First-principles data

crystal & space group & method & electronic permittivity by r2SCAN \\
\hline
Cd3SiO5 & P4/nmm & r²SCAN & 4.03 \\
ThTaN3 & Pnma & r²SCAN & 11.74 \\
CdGaSbTe & R3m & r²SCAN & 12.17 \\
Sr2Sn & Pnma & r²SCAN & 13.38 \\
TlNbOI4 & C2 & r²SCAN & 7.82 \\
KPbVO4 & Pnma & r²SCAN & 4.08 \\
copper(I) tetracyanoborate & P-43m & r²SCAN & 3.12 \\
Pb3GeO5 & P21 & r²SCAN & 5.24 \\
zinc silicate phase III & - & r²SCAN & 3.00 \\
ordered HgSe0.25S0.75 & P3121 & r²SCAN & 7.13 \\
LN-type zinc metastannate & - & r²SCAN & 4.30 \\
PbZn2GeN4 & Pmn21 & r²SCAN & 9.65 \\
CuScS2 & Pnma & r²SCAN & 8.89 \\
Cs3Ca2I2Cl5 & I4/mmm & r²SCAN & 2.77 \\
CsBi2CuS4 & Cmc21 & r²SCAN & 9.58 \\
Nd2Be2SiO7 & P-421m & r²SCAN & 3.49 \\